Computed values

Within rev-vdW-DF2, the reaction 2/3 AlH3(N(CH3)3)(g) + 1/2 [CoCl2]2(g) → Co(s) + 2/3 AlCl3(g) + 2/3 N(CH3)3(g) + H2(g) (remark: this method missed its lab check, putting depositions too far uphill) is found to have a reaction energy from total electronic energies of -2.71 eV, a ΔG$_{rxn}$ (200 °C, each gas at 1 bar) of -3.28 eV, a ΔG$_{rxn}$ (300 °C, each gas at 1 bar) of -3.39 eV and a ΔG$_{rxn}$ (400 °C, each gas at 1 bar) of -3.50 eV.
Within r2SCAN+rVV10, RuO4 adsorbed on bare AlN(10-10) (coverage 1.08 per nm², intact) (remark: partly dissociated, with a bond stretched by over 18%; the gap nearly closes, so it's sensitive to the cell and method) is found to have a distortion energy of the surface on adsorption of 3.28 eV, a distortion energy of the adsorbate, E$_{dist}$,ads of 6.71 eV, an interaction term of the adsorption energy, with adsorbate and surface in their deformed geometries of -14.06 eV, a nonlocal vdW term of the adsorption energy of -0.42 eV, a zero-point vibrational energy difference upon adsorption of 0.04 eV and a highest harmonic wavenumber of the adsorbate of 1008 cm^-1.